Computed values

crystal, symmetry, system, method, remark, result
In3AuSr2, No. 8, "neutral V_In center (site 2 of 3), 24-atom cell", r2SCAN+D3(BJ)-ATM, -, D(E) averaged from about 0.4 eV below to about 0.4 eV above E_F 0.498 states/eV per atom
AgPt, No. 166, -, PET-OMat-S (machine-learned potential), -, mean atomic volume 16.4 Å^3/atom
Mn2Fe3Ni3, P4mm, "neutral Mn vacancy (next to 4 Fe and 8 Ni), 32-atom cell", r2SCAN+rVV10, -, D(E) averaged from about 0.4 eV below to about 0.4 eV above E_F 0.717 states/eV per atom; electron spin polarization in an energy window around E_F -54.26 %; net spin magnetization integrated over the cell 67.51 μB; largest local spin magnetic moment μ_spin 3.659 μB
Al3InP4, No. 115, "Sn_In center, 1 in 4", LDA, doubtful: it includes the strain energy of another functional's geometry, substitutional energy 1.25 eV
AsP3, -, isolated sheet, GGA-PBEsol, doubtful, electron affinity (EA) 4.05 eV
Al3Pt2Sr2, No. 12, "(001) surface plane, 6.5 Å film", HSE, -, calculated E_gap 0.00 eV
Au4InSb3O8, R-3m, -, r²SCAN, doubtful, directional harmonic mean hole mass ⟨1/m_h*⟩⁻¹ 1.386 m₀
LuBiO4, C2/c, "(010) surface, 16.4 Å film", HSE, -, calculated E_gap 2.35 eV